Task: estimate the HSE result for GeSe [P63/mmc] (remark: doubtful: it includes the strain energy of another functional's geometry).
Answer: relative energy vs. the Pmma polymorph 146.1 meV atom⁻¹